Calculated properties

| compound | symmetry | theory | remark | alloy formation enthalpy from the I4/mmm parent compounds LaAg2Si2 and LaCo2Si2 [meV atom⁻¹] |
|---|---|---|---|---|
| La2Co3AgSi4 | #21 | mBEEF | doubtful: it includes the strain energy of another functional's geometry | 30.57 |